Computed values

## C2H4BrN3 [P21/c]
r²SCAN+rVV10 shifted to the HSE06 gap results
refractive index for 589 nm light polarised at an angle of 45° to the a-axis: 1.62
refractive index at 589 nm for light polarized along b: 1.73
index of refraction at 589 nm for light polarized 30° from the c-axis: 1.84